We ran r2SCAN meta-GGA on Pt₅Pd₂Zn (I4/mmm, tetragonal) (biaxially strained by +2.4% in the (100) plane) and found that its c-axis lattice parameter is 16.11 angstrom, its mass density is 17.16 g/cc, its average nearest-neighbour interatomic distance is 2.729 angstrom, its shortest Pt–X distance (X in the first shell) is 2.714 angstrom, its maximum first-shell bond length around platinum is 2.902 angstrom and its out-of-plane strain normal to (100) is -3.311 %.